{"formula": "tetragonal Cu3Ba2LuO6", "sg": "P4/mmm", "case": "uniaxial [001] strain of +2.4%, laterally clamped", "xc": "DFT (r2SCAN)", "mean nearest-neighbour distance [Å]": 2.074, "shortest Cu–neighbor distance in the first coordination shell [Å]": 1.812, "maximum first-shell bond length around copper [Å]": 1.922}
{"formula": "ordered Sn0.5Ge0.5S0.5Se0.5", "case": "ultrathin sheet, ε = +2% along the shortest lattice translation, zero transverse strain", "xc": "DFT-PBEsol", "mean nearest-neighbour distance [Å]": 2.534, "z_max − z_min of the atomic positions [Å]": 8.060, "shortest Ge–neighbor distance in the first coordination shell [Å]": 2.387, "maximum first-shell bond length around germanium [Å]": 2.661}
{"formula": "SnSc2Te4", "case": "sheet", "xc": "DFT-PBEsol", "mean nearest-neighbour distance [Å]": 2.930, "z_max − z_min of the atomic positions [Å]": 10.57, "a-axis length [Å]": 4.181, "mean Sc-site bond distance (CN = 6) [Å]": 2.935}
{"formula": "monoclinic ordered W0.25Mo0.75S2", "sg": "Cm", "case": "uniaxial [010] strain of +2%, laterally clamped", "xc": "PBE+D3(BJ)", "mean nearest-neighbour distance [Å]": 2.399, "shortest W–neighbor distance in the first coordination shell [Å]": 2.397, "maximum first-shell bond length around tungsten [Å]": 2.416}
{"formula": "GdZnPO", "sg": "R-3m", "case": "+1% uniaxial strain along [1-100], other dimensions held", "xc": "DFT-PBEsol", "mean nearest-neighbour distance [Å]": 2.321, "shortest P–neighbor distance in the first coordination shell [Å]": 2.370, "maximum first-shell bond length around phosphorus [Å]": 2.524}
{"formula": "monoclinic ordered Cd0.75Zn0.25S0.75Se0.25", "sg": "Pm", "case": "uniaxial [010] strain of +2.25%, laterally clamped", "xc": "DFT (r2SCAN)", "mean nearest-neighbour distance [Å]": 2.472, "shortest Cd–neighbor distance in the first coordination shell [Å]": 2.551, "maximum first-shell bond length around cadmium [Å]": 2.682}
{"formula": "tantalum(IV) sulfide", "case": "ultrathin sheet, under an in-plane biaxial strain of +0.75%", "xc": "DFT-PBEsol", "mean nearest-neighbour distance [Å]": 2.466, "z_max − z_min of the atomic positions [Å]": 3.101, "shortest S–neighbor distance in the first coordination shell [Å]": 2.466, "maximum first-shell bond length around sulfur [Å]": 2.466}
{"formula": "cubic ordered In0.75Sc0.25N", "sg": "P-43m", "case": "fixed Y3ScN4 cell", "xc": "DFT-PBE", "mean nearest-neighbour distance [Å]": 2.211, "mean In-site bond distance (CN = 4) [Å]": 2.266}
{"formula": "cubic GaMo4Se8", "case": "+1% equibiaxial strain in (111), other strain components zero", "xc": "DFT-PBEsol", "remark": "doubtful: the cells may differ in a second way, such as a distortion that only some of them made, so their differences needn't come from the stated change", "mean nearest-neighbour distance [Å]": 2.446, "shortest Ga–neighbor distance in the first coordination shell [Å]": 2.428, "maximum first-shell bond length around gallium [Å]": 2.432}
{"formula": "orthorhombic barium titanium oxide", "case": "+3% equibiaxial strain in (001), other strain components zero", "xc": "DFT-PBEsol", "mean nearest-neighbour distance [Å]": 2.069, "shortest Ba–neighbor distance in the first coordination shell [Å]": 2.738, "maximum first-shell bond length around barium [Å]": 2.934}
{"formula": "YGa2Al3N6", "sg": "P3m1", "case": "+3% biaxial strain in the (11-20) plane, other dimensions held", "xc": "DFT-PBE", "mean nearest-neighbour distance [Å]": 1.987, "shortest Ga–neighbor distance in the first coordination shell [Å]": 2.013, "maximum first-shell bond length around gallium [Å]": 2.042}
{"formula": "orthorhombic In2Na2O3Se", "sg": "Imm2", "case": "fixed Na2Bi2O3Se cell", "xc": "DFT-PBE", "mean nearest-neighbour distance [Å]": 2.313, "average distance from the In site to its first coordination shell [Å]": 2.326}